crystal & symmetry & system & method & m$_{e}$* [m₀] \\
\hline
tetragonal AlIn$_{5}$P$_{6}$ & P$\bar{4}$m2 & -1.2% uniaxial deformation along [001] & GGA-PBE & 0.07 \\